1. Rh, (112̄0)-cut slab, about 8 Å thick, with Co for the outermost Rh: DFT (PBE) average nearest-neighbour interatomic distance 2.495 Å, thickness excluding van der Waals radii 6.321 Å, shortest interatomic distance between a substituted site and the remainder of the film 2.494 Å
2. BeCl2 [P-3m1], sheet, 3 layers: r²SCAN+D3(BJ) average nearest-neighbour interatomic distance 2.252 Å, thickness excluding van der Waals radii 13.97 Å
3. orthorhombic iridium nickel silicide Ir₂NiSi₆(100) [Immm, #71], 5.9 Å film: DFT-LDA average nearest-neighbour interatomic distance 2.330 Å, distance between the top and bottom atomic planes of the slab 3.977 Å, minimum nearest-neighbour distance 2.287 Å
4. α-TiNI [Pmmn], sheet, 2 layers: PBE+D3(BJ) average nearest-neighbour interatomic distance 2.273 Å, thickness excluding van der Waals radii 14.66 Å, mean layer spacing 8.892 Å
5. trigonal RuCo₂ intermetallic [P3̄m1, #164], (0001)-oriented surface, 18.3 Å film: DFT (PBEsol) (remark: not the ground state) average nearest-neighbour interatomic distance 2.471 Å, distance between the top and bottom atomic planes of the slab 16.28 Å, minimum nearest-neighbour distance 2.423 Å
6. rhombohedral ordered AlAs₀.₅Sb₀.₅(112̄0) [R3m, #160], 14.6 Å film: DFT-LDA average nearest-neighbour interatomic distance 2.482 Å, distance between the top and bottom atomic planes of the slab 13.36 Å, minimum nearest-neighbour distance 2.408 Å
7. trigonal MgCdSSe(112̄0) [P3m1, #156], 12.5 Å film: r2SCAN meta-GGA average nearest-neighbour interatomic distance 2.485 Å, distance between the top and bottom atomic planes of the slab 11.24 Å, minimum nearest-neighbour distance 2.370 Å
8. trigonal ordered AlSe₀.₅S₀.₅ [P3̄m1, #164], atomically thin sheet, 3 layers: PBE+D3(BJ) average nearest-neighbour interatomic distance 2.383 Å, thickness excluding van der Waals radii 20.83 Å, mean layer spacing 8.007 Å
9. monoclinic scandium gallium oxide ScGaO₃(100) [C2/m, #12], 19.0 Å film: DFT (PBE) average nearest-neighbour interatomic distance 1.905 Å, distance between the top and bottom atomic planes of the slab 16.84 Å, minimum nearest-neighbour distance 1.843 Å
10. TiNbGe2 [Cmmm], (100) surface, 3.6 Å film: DFT (PBEsol) average nearest-neighbour interatomic distance 2.586 Å, distance between the top and bottom atomic planes of the slab 1.870 Å, minimum nearest-neighbour distance 2.584 Å
11. skippenite (Bi₂Se₂Te) [R3̄m, #166], atomically thin sheet, 3 layers: PBE+D3(BJ) average nearest-neighbour interatomic distance 2.944 Å, thickness excluding van der Waals radii 26.64 Å, mean layer spacing 9.680 Å
12. Cu, (001) film, about 14 Å thick, with Co for the outermost Cu: DFT (PBEsol) average nearest-neighbour interatomic distance 2.502 Å, thickness excluding van der Waals radii 12.47 Å, shortest interatomic distance between a substituted site and the remainder of the film 2.489 Å
13. trigonal Ag₂CuIn intermetallic [P3m1, #156], (112̄0)-oriented surface, 6.0 Å film: DFT (PBEsol) average nearest-neighbour interatomic distance 2.621 Å, distance between the top and bottom atomic planes of the slab 5.182 Å, minimum nearest-neighbour distance 2.461 Å
14. monoclinic ordered Zr₀.₅Ti₀.₅O₂(001) [P2/c, #13], 7.7 Å film: DFT (PBE) average nearest-neighbour interatomic distance 1.933 Å, distance between the top and bottom atomic planes of the slab 6.193 Å, minimum nearest-neighbour distance 1.794 Å
15. rhombohedral SnGeSeTe(112̄0) [R3m, #160], 6.3 Å film: DFT (PBEsol) average nearest-neighbour interatomic distance 2.637 Å, distance between the top and bottom atomic planes of the slab 4.194 Å, minimum nearest-neighbour distance 2.556 Å
16. LuNi2B2C [I4/mmm], (100) surface, 6.9 Å film: DFT (PBEsol) average nearest-neighbour interatomic distance 1.814 Å, distance between the top and bottom atomic planes of the slab 5.369 Å, minimum nearest-neighbour distance 1.456 Å
17. monoclinic GaAlO₃(100), 11.9 Å film: DFT (PBE) average nearest-neighbour interatomic distance 1.822 Å, distance between the top and bottom atomic planes of the slab 9.982 Å, minimum nearest-neighbour distance 1.770 Å
18. MnP-type NiGe(100), 10.6 Å film: DFT (PBEsol) average nearest-neighbour interatomic distance 2.343 Å, distance between the top and bottom atomic planes of the slab 9.897 Å, minimum nearest-neighbour distance 2.307 Å
19. trigonal In₂AlAs₂Sb(112̄0) [P3m1, #156], 8.7 Å film: DFT (PBEsol) average nearest-neighbour interatomic distance 2.572 Å, distance between the top and bottom atomic planes of the slab 7.188 Å, minimum nearest-neighbour distance 2.431 Å
20. orthorhombic MoGeSi(100) [Cmmm, #65], 9.3 Å film: DFT (PBE) average nearest-neighbour interatomic distance 2.575 Å, distance between the top and bottom atomic planes of the slab 7.277 Å, minimum nearest-neighbour distance 2.517 Å
21. PdNiAlBi [Pmn21], (110) surface, 10.5 Å film: DFT (PBE) average nearest-neighbour interatomic distance 2.536 Å, distance between the top and bottom atomic planes of the slab 8.678 Å, minimum nearest-neighbour distance 2.404 Å
22. tetragonal Ti₂AgZn intermetallic [P4/mmm, #123], (110)-oriented surface, 8.0 Å film: DFT (PBEsol) average nearest-neighbour interatomic distance 2.714 Å, distance between the top and bottom atomic planes of the slab 5.939 Å, minimum nearest-neighbour distance 2.669 Å
23. InN [F-43m], (110) surface, 5.4 Å film: DFT (PBE) average nearest-neighbour interatomic distance 2.112 Å, distance between the top and bottom atomic planes of the slab 3.689 Å, minimum nearest-neighbour distance 2.083 Å
24. hexagonal tungsten sulfide WS₂ [P6₃/mmc, #194], atomically thin sheet, 3 layers: PBE+D3(BJ) average nearest-neighbour interatomic distance 2.409 Å, thickness excluding van der Waals radii 15.32 Å, mean layer spacing 6.084 Å